Calculated properties

compound	symmetry	system	method	remark	result
4H-SiC	P6_3mc, no. 186	Si self-interstitial, spin magnetic moments of 1 and 0 μB in charge states +1 and 0, respectively	HISS	a lower state was found; one charge is never the lowest (negative U); this method missed its lab check	(+/0) defect level above the top of the valence band 2.16 eV; (+/0) defect level below the bottom of the conduction band 1.52 eV
OH-terminated amorphous HfO2 (6.7 OH nm⁻²)	-	reaction O-H* + MoF6 → O-MoF5* + HF (with that O pulled off the surface), simulation cell cross-section 1.19 nm²	rev-vdW-DF2//r2SCAN+rVV10	r2SCAN+rVV10 missed its lab check on barriers; a higher saddle may lie on the way; a lower path may exist; includes a rearrangement of the surface; one patch of a glass that a learned potential made; other bonds change too	activation barrier relative to the adsorbed state 0.92 eV
thermal-mode ALD of Al3Ti, step 1 TiCl4, step 2 AlI3, step 3 H2, on the Al-terminated Al3Ti(110) growth surface	-	doses: 10 Pa for 2 s then 100 Pa for 10 s then 100 Pa for 10 s, with 5 s purges	a mean-field microkinetic model on rev-vdW-DF2 (worse than guessing on published processes)	this model missed its lab check; no growth of Al3Ti; that may be false, as this functional puts deposition too far uphill; the outcome rests on a by-product's vapour pressure, which is very unsure	net areal density of Al atoms added per cycle at 200 °C -0.069 atoms/nm²; net areal density of Ti atoms added per cycle at 200 °C -0.023 atoms/nm²
pristine molybdenum (110) substrate	-	C atom (in CO; bonded to O, and to 3 Mo of the surface) of reacted COS (split into CO (on Mo) and S (on Mo)), at a coverage of 0.89/nm²	r2SCAN ΔSCF on r2SCAN+rVV10 geometries	its lab check passed, but had no case like this; other products may be lower	Fermi-referenced C 1s XPS binding energy calibrated to a single measured peak 284.70 eV